| crystal | functional | remark | log10(kf/s⁻¹) at 200 °C | log10(kf/s⁻¹) at 300 °C | log10(kf/s⁻¹) at 400 °C | log10 kb (s⁻¹ per site, unit coverages) at 300 °C |
|---|---|---|---|---|---|---|
| loss of one O atom from adsorbed CCHCHCCHO to the Rh(211) surface, leaving CHCCHCHC* and O* | harmonic transition-state theory on r2SCAN+rVV10//rev-vdW-DF2 | the same calculation in rev-vdW-DF2 missed its lab check on barriers; the slab's lower magnetic state isn't used | 3.9 | 5.5 | 6.6 | 2.0 |